First-principles data

Within HSE12s, Ta8Sn [I4/mmm] is found to have a calculated Eg of 0.00 eV.
Within r2SCAN-L, the neutral Ga self-interstitial (Ga(i)) in Hf2In4Ga [P4/mbm, no. 127] (28-atom supercell, referenced to the pure elements) is found to have an energy of formation of 0.76 eV.
Within HSE03, the (100) surface of Sc5PSe4 [I4/m] (12.8 Å film) is found to have an electron work function of 2.85 eV.
Within r²SCAN, a (100) slab of Cu4Zn4Al [I4/mmm, no. 139] (7.8 Å slab) is found to have a ⟨dNN⟩ of 2.514 Å, a slab thickness between the outermost nuclei of 6.520 Å and a closest atom–atom distance of 2.423 Å.
A (001) slab of Pd2AuCu2 [C2/m, no. 12] (8.6 Å slab) was studied in HSE, where its electron work function equals 4.66 eV.
Within HISS, a (010) slab of Zr2CoNi [P21/m, no. 11] (6.0 Å slab) is found to have an electron work function of 4.00 eV.
A (100) slab of Fe5Co4 [I4/mmm, no. 139] (8.4 Å slab) was studied in r²SCAN, where its ⟨dNN⟩ equals 2.391 Å, its slab thickness between the outermost nuclei equals 7.064 Å and its closest atom–atom distance equals 2.361 Å.
Within HSE, HfSnGe2O8 [C2/m, no. 12] is found to have a calculated widest DOS gap near the Fermi level EF of 3.764 eV and a calculated HOMO-LUMO gap of 3.764 eV.
Be on the Si site (Be(Si)) (site 1 of 2) in orthorhombic FeSi2 (with 6.25% beryllium) was studied in PBEsol+DMFT, where its largest paramagnetic-state d-shell local moment at long times equals 1.081 μB and its instantaneous d-shell moment (maximum over sites) equals 1.881 μB.
Ti on the La site (Ti(La)) in LaO2 [Immm, no. 71] (1 out of 10) was studied in DD-RSH-CAM, where its calculated widest DOS gap near the Fermi level EF equals 2.745 eV, its calculated HOMO-LUMO gap equals 2.027 eV, its net spin magnetization integrated over the cell equals 1 μB and its highest spin moment of any atom equals 0.405 μB.
Within r²SCAN, CaY2Te3 [Immm] is found to have an enthalpy of formation of -1.65 eV per atom.
Pb on the In site (Pb(In)) in In2Ga2PAs3 [Amm2, no. 38] (1 out of 8) was studied in SevenNet-l3i5 (machine-learned potential), where its substitutional energy equals 0.87 eV.
Within HSE, a (100) slab of SrPd2Au4 [I4/mmm, no. 139] (10.4 Å slab) is found to have a calculated Eg of 0.00 eV.
Within HSE06+D3(BJ), a neutral Te vacancy (site 1 of 3) in Hf5Se7Te3 [Cm] (30-atom cell, from the pure elements) (remark: doubtful: it includes the strain energy of another functional's geometry) is found to have an energy of formation of 3.84 eV.
A (100) slab of La3Cu [Imm2, no. 44] (9.0 Å slab) was studied in HISS, where its calculated Eg equals 0.00 eV.
As on the Se site (As(Se)) in Mg2CuGaSe4 [I-42m, no. 121] (1 out of 20) was studied in LDA (remark: doubtful: the moment doesn't fit the electron count, so bands are partly filled on this k-mesh), where its net spin magnetization integrated over the cell equals 0.670 μB and its highest spin moment of any atom equals 0.131 μB.
Co7Pt [Fm-3m, no. 225] was studied in PBEsol+DMFT, where its largest paramagnetic-state d-shell local moment at long times equals 1.081 μB, its instantaneous d-shell moment (maximum over sites) equals 1.724 μB and its mass enhancement m*/m equals 2.645.
KOsOCl4 [C2/m, no. 12] was studied in HSE06+D3(BJ), where its N(E) within ~0.2 eV of EF equals 0.403 states/eV per atom and its spin polarization around the Fermi energy equals -70.59 %.
A neutral W vacancy (Vac(W)) in ZrV4W [F-43m, no. 216] (24-site supercell) was studied in revTPSS, where its N(E) within ~0.4 eV of EF equals 1.279 states/eV per atom.
Within PET-OMAD-S (machine-learned potential), BaCaRh6Ge4 [P6/mmm, no. 191] is found to have an enthalpy of formation of -0.70 eV per atom.
Within r²SCAN, a neutral Si-on-Fe antisite defect (Si(Fe)) (14-fold site) in Fe12B5Si [Immm, no. 71] (36-site supercell) (remark: doubtful: the cells may differ in a second way, such as a distortion that only some of them made, so their differences needn't come from the stated change) is found to have an average outward displacement of the defect's nearest neighbors of 0.016 Å and a displacement d_max of the most displaced host atom of 0.299 Å.
Ge on the Ga site (Ge(Ga)) (14-fold site) in Ti4NbGa3 [I4/mmm, no. 139] (1 out of 12) was studied in PET-MAD-S 1.6 (machine-learned potential) (remark: doubtful: it relaxed to a cell whose proportions differ from the given one's by over 8%), where its substitutional energy equals -0.27 eV.
Ni3Fe4Cu [Cmmm, no. 65] was studied in GGA-PBEsol, where its enthalpy of formation equals 0.00 eV per atom.
A (010) slab of Cd2HgSeTe2 [Cm, no. 8] (9.0 Å slab) was studied in r²SCAN, where its valence band maximum below the vacuum level equals 5.52 eV.